Crystal; Functional; Remark; Result
YF3(111) deposited on SnO2(100); r2SCAN+rVV10; -; "interface separation energy 1.45 J/m²; minimum interfacial distance 2.08 angstrom; interface dipole -0.741 eV"
fcc Co(111) deposited on MgO(100); r2SCAN+rVV10; this method failed a lab check: work of separation; interface separation energy 0.865 J/m²
NaF(100) deposited on Ca3PN(100), lattice match 4; r2SCAN+rVV10; -; "interface separation energy 0.380 J/m²; minimum interfacial distance 2.42 angstrom; interface dipole -1.03 eV"
PbS(110) deposited on AgCuS(010); r2SCAN+rVV10; -; "interface separation energy 0.395 J/m²; minimum interfacial distance 3.08 angstrom; interface dipole -0.219 eV"
P63/mmc Sr(0001) on F-43m BP(111)B; r2SCAN+rVV10; this method failed a lab check: work of separation; interface separation energy 2.68 J/m²
LiBr(100) deposited on hexagonal GaN(11-20); r2SCAN+rVV10; -; "interface separation energy 1.25 J/m²; minimum interfacial distance 1.99 angstrom; interface dipole -0.808 eV"
cubic CdS(110) deposited on ZnSnAs2(110); r2SCAN+rVV10; -; "interface separation energy 1.31 J/m²; minimum interfacial distance 2.35 angstrom; interface dipole 0.138 eV"
Fm-3m ThGe(100) on Fddd TiSi2(111); r2SCAN+rVV10; -; "interface separation energy 1.91 J/m²; minimum interfacial distance 2.36 angstrom; contact potential difference Φ(ThGe) − Φ(TiSi2) -0.616 eV"
Ni(001) on S-ended Ti2SC(0001) (211 MAX structure); r2SCAN+rVV10; -; "work of interfacial separation per unit area 2.72 J/m²; metal–substrate work of adhesion Wa (not exceeding 2σ_metal) 2.72 J/m²; contact angle 93.8 deg; equilibrium interfacial distance d0 1.65 angstrom"
TaS2(0001) deposited on Ti2AlC(0001); r2SCAN+rVV10; -; "interface separation energy 3.40 J/m²; minimum interfacial distance 2.34 angstrom; contact potential difference Φ(TaS2) − Φ(Ti2AlC) 1.39 eV"
Sb2S3(100) deposited on ZnAl2Se4(100); r2SCAN+rVV10; -; "interface separation energy 0.378 J/m²; minimum interfacial distance 2.24 angstrom; interface dipole -0.932 eV"
LiCl(100) deposited on CuBS2(101); r2SCAN+rVV10; -; "interface separation energy 0.355 J/m²; minimum interfacial distance 2.37 angstrom; interface dipole -1.43 eV"
SrSnO3(001) deposited on BiFeO3(11-20); r2SCAN+rVV10; -; "interface separation energy 2.91 J/m²; minimum interfacial distance 1.90 angstrom; interface dipole -0.555 eV"
Bi(0001) on top of Mg2SiO4(100) (olivine structure); r2SCAN+rVV10; this method failed a lab check: a work of adhesion's change between two substrates; "work of interfacial separation per unit area 0.390 J/m²; metal–substrate work of adhesion Wa (not exceeding 2σ_metal) 0.390 J/m²; contact angle 75.3 deg"
Pd(111) deposited on CuAl2(101), lattice match 2; r2SCAN+rVV10; -; "interface separation energy 4.28 J/m²; minimum interfacial distance 2.33 angstrom; contact potential difference Φ(Pd) − Φ(CuAl2) 0.647 eV"
Ag(100) deposited on GaF3(11-20), lattice match 3; r2SCAN+rVV10; this method failed a lab check: work of separation; interface separation energy 0.423 J/m²
Fm-3m NaCl(100) on Fm-3m ScN(100); r2SCAN+rVV10; -; "interface separation energy 0.327 J/m²; minimum interfacial distance 2.73 angstrom; interface dipole -0.499 eV"
LiF(100) deposited on NiF2(110); r2SCAN+rVV10; -; "interface separation energy 0.691 J/m²; minimum interfacial distance 1.86 angstrom; interface dipole -2.52 eV"
MgBr2(0001) deposited on PbBr2(001); r2SCAN+rVV10; -; "interface separation energy 0.164 J/m²; minimum interfacial distance 3.41 angstrom; interface dipole -0.0301 eV"
cubic ZnS(111)B deposited on ZrS2(0001), lattice match 2; r2SCAN+rVV10; -; "interface separation energy 0.501 J/m²; minimum interfacial distance 2.30 angstrom; interface dipole 0.0404 eV"
P-3m1 ZrS2(0001) on R-3 ScCl3(0001); r2SCAN+rVV10; -; "interface separation energy 0.235 J/m²; minimum interfacial distance 3.59 angstrom; interface dipole 0.0926 eV"
SrTa2O6(001) deposited on Si(110); r2SCAN+rVV10; -; "interface separation energy 1.34 J/m²; minimum interfacial distance 1.75 angstrom; interface dipole -1.99 eV"
TeO3(01-12) deposited on rhombohedral Al2O3(01-12); r2SCAN+rVV10; -; "interface separation energy 2.05 J/m²; minimum interfacial distance 1.71 angstrom; interface dipole 3.00 eV"
hexagonal BN(0001) deposited on AuI(001); r2SCAN+rVV10; -; "interface separation energy 0.264 J/m²; minimum interfacial distance 3.50 angstrom; interface dipole -0.138 eV"